Relaxed structures from a DFT study of Y on B's site at the coherent twin boundary on (111) in BP (F-43m); a rotation twin

They can include metastable forms, forms that only their symmetry keeps from distorting, and reference structures, such as a clean host or a free molecule. Many lattices were held, and may come from another functional. Learned potentials proposed many of the starting structures, and made any amorphous part.

A periodic cell with the fault and a point defect at one site (167 B, 168 P and 1 Y atoms), relaxed in r2SCAN:
336
Lattice="9.6139 -5.5506 0 0 11.1011 0 0 0 36.678" pbc="T T T"
B 7.957 -2.656 0.006
B 3.336 -0.013 0.006
B 7.935 2.667 0.005
B 1.657 2.894 0.006
B 6.278 5.537 0.006
B 1.679 8.217 0.005
P 0 -0.001 1.91
P 4.803 -2.774 1.953
P 8.007 -2.766 1.957
P 3.216 -0.002 1.957
P 6.409 -0.001 1.953
P 1.606 2.785 1.957
P 4.811 2.777 1.953
P 8.005 2.766 1.956
P 0 5.545 1.953
P 6.398 5.548 1.957
P 3.205 5.55 1.953
P 1.609 8.316 1.957
B 6.406 -3.699 2.601
B 1.598 -0.923 2.589
B 4.811 -0.926 2.612
B 8.01 -0.922 2.612
B 0 1.844 2.589
B 6.407 1.846 2.612
B 3.209 1.852 2.601
B 1.605 4.628 2.612
B 4.803 4.625 2.612
B 8.016 4.628 2.589
B 0 7.396 2.601
B 3.207 7.397 2.612
P 6.41 -3.701 4.564
P 1.608 -0.929 4.553
P 4.809 -0.927 4.571
P 8.013 -0.924 4.572
P 3.205 1.849 4.564
P 6.407 1.849 4.572
P 0 1.855 4.554
P 1.602 4.627 4.571
P 4.806 4.623 4.572
P 8.007 4.622 4.553
P 0.001 7.4 4.564
P 3.207 7.399 4.572
B 8.014 -4.627 5.209
B 3.205 -1.851 5.222
B 6.411 -1.852 5.221
B 1.601 0.923 5.209
B 4.806 0.924 5.222
B 8.012 0.926 5.222
B 0.001 3.7 5.222
B 3.204 3.699 5.222
B 6.409 3.699 5.222
B 1.603 6.476 5.222
B 4.809 6.474 5.222
B 0 9.252 5.209
P 8.013 -4.627 7.173
P 3.205 -1.851 7.18
P 6.41 -1.852 7.181
P 1.602 0.924 7.173
P 4.806 0.924 7.181
P 8.012 0.925 7.181
P 0 3.701 7.18
P 3.204 3.699 7.181
P 6.409 3.699 7.18
P 1.602 6.476 7.181
P 4.808 6.475 7.181
P 0 9.251 7.173
B 4.807 -2.776 7.835
B 8.013 -2.777 7.833
B 0 -0.001 7.83
B 3.204 -0.001 7.833
B 6.41 -0.001 7.834
B 1.602 2.773 7.833
B 4.807 2.774 7.835
B 8.013 2.776 7.833
B 3.205 5.55 7.834
B 6.411 5.55 7.833
B 0.001 5.55 7.836
B 1.602 8.326 7.833
P 4.808 -2.776 9.819
P 8.013 -2.777 9.817
P 0.001 -0.001 9.815
P 3.205 0 9.817
P 6.41 -0.001 9.818
P 1.603 2.774 9.817
P 4.808 2.775 9.819
P 8.013 2.775 9.817
P 3.205 5.55 9.818
P 0.001 5.55 9.819
P 6.411 5.55 9.817
P 1.602 8.326 9.817
B 8.013 -4.626 10.476
B 3.205 -1.851 10.476
B 6.41 -1.851 10.476
B 1.602 0.924 10.476
B 4.807 0.924 10.477
B 8.012 0.925 10.477
B 0.001 3.699 10.476
B 3.205 3.699 10.477
B 6.41 3.7 10.476
B 1.603 6.475 10.477
B 4.808 6.475 10.476
B 0.001 9.251 10.476
P 8.013 -4.626 12.434
P 3.206 -1.851 12.434
P 6.411 -1.851 12.434
P 1.603 0.925 12.434
P 4.808 0.925 12.434
P 8.013 0.925 12.435
P 0.001 3.7 12.434
P 3.205 3.7 12.435
P 6.41 3.7 12.434
P 1.603 6.476 12.434
P 4.808 6.475 12.434
P 0.001 9.251 12.434
B 6.41 -3.701 13.087
B 1.603 -0.926 13.088
B 4.808 -0.926 13.087
B 8.013 -0.925 13.087
B 0.001 1.85 13.088
B 3.205 1.85 13.088
B 6.41 1.85 13.088
B 1.603 4.625 13.088
B 4.808 4.625 13.087
B 8.013 4.625 13.088
B 0.001 7.401 13.088
B 3.206 7.4 13.087
P 6.41 -3.7 15.048
P 1.604 -0.925 15.048
P 4.808 -0.925 15.048
P 8.013 -0.925 15.048
P 0.001 1.85 15.048
P 3.206 1.85 15.048
P 6.41 1.85 15.048
P 1.603 4.626 15.048
P 4.808 4.625 15.048
P 8.013 4.625 15.048
P 0.001 7.401 15.048
P 3.206 7.401 15.048
B 4.808 -2.775 15.702
B 8.013 -2.775 15.702
B 0.001 0 15.702
B 3.206 0 15.702
B 6.41 0 15.702
B 1.603 2.775 15.702
B 4.808 2.775 15.702
B 8.013 2.775 15.702
B 0.001 5.551 15.702
B 3.206 5.551 15.702
B 6.41 5.551 15.702
B 1.603 8.326 15.702
P 4.808 -2.775 17.663
P 8.013 -2.775 17.663
P 0.001 0 17.663
P 3.206 0 17.663
P 6.411 0 17.662
P 1.604 2.776 17.663
P 4.808 2.776 17.663
P 8.013 2.776 17.663
P 0.001 5.551 17.663
P 3.206 5.551 17.662
P 6.411 5.551 17.663
P 1.604 8.326 17.663
B 8.013 -4.625 18.316
B 3.206 -1.85 18.316
B 6.41 -1.85 18.316
B 1.604 0.925 18.316
B 4.808 0.925 18.316
B 8.013 0.925 18.316
B 0.001 3.701 18.316
B 3.206 3.701 18.316
B 6.41 3.701 18.316
B 1.604 6.476 18.316
B 4.808 6.476 18.316
B 0.001 9.251 18.316
P 8.013 -4.625 20.277
P 3.206 -1.85 20.277
P 6.411 -1.85 20.277
P 1.604 0.926 20.277
P 4.808 0.926 20.277
P 8.013 0.926 20.277
P 0.001 3.701 20.277
P 3.206 3.701 20.277
P 6.41 3.701 20.277
P 1.604 6.476 20.277
P 4.808 6.476 20.277
P 0.001 9.252 20.277
B 6.41 -3.7 20.93
B 1.603 -0.924 20.931
B 4.808 -0.925 20.931
B 8.013 -0.925 20.931
B 0.001 1.851 20.93
B 3.206 1.851 20.93
B 6.411 1.851 20.931
B 1.604 4.626 20.931
B 4.808 4.626 20.931
B 8.013 4.626 20.93
B 0.001 7.401 20.93
B 3.206 7.401 20.931
P 6.41 -3.699 22.89
P 1.603 -0.924 22.891
P 4.808 -0.924 22.892
P 8.013 -0.925 22.892
P 0.001 1.851 22.891
P 3.206 1.851 22.891
P 6.411 1.851 22.892
P 1.604 4.626 22.892
P 4.808 4.626 22.892
P 8.013 4.626 22.891
P 0.001 7.401 22.891
P 3.206 7.401 22.892
B 4.808 -2.775 23.545
B 8.012 -2.775 23.544
B 0.001 0.001 23.545
B 3.206 0.001 23.544
B 6.41 0.001 23.545
B 1.604 2.775 23.544
B 4.808 2.776 23.545
B 8.013 2.776 23.544
B 0.001 5.551 23.545
B 3.206 5.551 23.545
B 6.411 5.552 23.544
B 1.603 8.326 23.544
P 4.808 -2.775 25.505
P 8.012 -2.776 25.504
P 0.001 0.001 25.505
P 3.205 0.001 25.504
P 6.41 0 25.505
P 1.604 2.775 25.504
P 4.808 2.776 25.505
P 8.013 2.776 25.504
P 0.001 5.551 25.505
P 3.206 5.551 25.505
P 6.411 5.552 25.504
P 1.603 8.326 25.504
B 8.013 -4.625 26.161
B 3.204 -1.849 26.157
B 6.411 -1.85 26.16
B 1.603 0.925 26.161
B 4.808 0.925 26.16
B 8.012 0.926 26.16
B 0.001 3.699 26.156
B 3.205 3.701 26.16
B 6.412 3.702 26.156
B 1.604 6.477 26.16
B 4.808 6.476 26.16
B 0.001 9.252 26.161
P 8.013 -4.626 28.146
P 6.41 -1.85 28.145
P 3.202 -1.848 28.138
P 1.602 0.925 28.146
P 4.808 0.926 28.145
P 8.013 0.925 28.145
P 0.001 3.697 28.138
P 3.206 3.7 28.145
P 6.413 3.703 28.138
P 1.603 6.475 28.145
P 4.807 6.476 28.145
P 0.001 9.252 28.146
B 4.801 -2.771 28.795
B 8.014 -2.776 28.804
B 0.001 0 28.809
B 3.204 -0.001 28.804
B 6.41 0 28.804
B 1.601 2.774 28.804
B 4.815 2.779 28.795
B 8.012 2.778 28.804
B 0.001 5.543 28.795
B 6.412 5.55 28.804
B 3.205 5.551 28.804
B 1.603 8.328 28.804
P 4.795 -2.768 30.747
P 4.82 2.783 30.747
P 0.001 5.536 30.747
P 8.007 -2.776 30.765
P 0.001 0 30.773
P 3.207 0.004 30.764
P 6.41 0 30.763
P 1.608 2.774 30.764
P 8.015 2.771 30.764
P 3.205 5.55 30.763
P 6.408 5.555 30.765
P 1.6 8.322 30.764
B 6.388 -3.688 31.393
B 1.599 -0.923 31.427
B 4.805 -0.923 31.416
B 8.012 -0.929 31.416
B 0.001 1.845 31.427
B 3.228 1.863 31.393
B 6.413 1.851 31.416
B 1.603 4.622 31.416
B 4.81 4.627 31.416
B 8.016 4.628 31.427
B 0.001 7.375 31.393
B 3.202 7.402 31.416
P 6.371 -3.678 33.341
P 3.244 1.872 33.34
P 0 7.355 33.34
P 1.623 -0.937 33.401
P 4.809 -0.919 33.38
P 8.006 -0.927 33.38
P 6.414 1.846 33.38
P 0 1.873 33.401
P 1.609 4.623 33.38
P 4.806 4.631 33.38
P 7.992 4.614 33.402
P 3.2 7.396 33.38
B 7.931 -4.579 34.004
B 3.219 -1.858 34.048
B 6.401 -1.84 34.04
B 4.821 0.927 34.039
B 8.007 0.912 34.039
B 1.684 0.972 34.003
B 0 3.715 34.048
B 3.214 3.711 34.04
B 6.396 3.692 34.048
B 1.608 6.462 34.039
B 4.794 6.477 34.039
B 0.001 9.157 34.004
Y 0.002 0.001 35.823
P 2.09 1.205 35.92
P 7.527 6.754 35.921
P 0 8.692 35.922
P 3.212 -1.855 36.009
P 6.368 -1.791 36.014
P 4.879 0.93 36.014
P 7.98 0.859 36.014
P 0 3.708 36.009
P 6.402 3.695 36.009
P 3.246 3.759 36.014
P 1.634 6.409 36.014
P 4.735 6.481 36.014
B 4.804 -2.774 36.667
B 6.41 -0.001 36.668
B 4.811 2.777 36.666
B 0 5.546 36.666
B 3.205 5.55 36.668
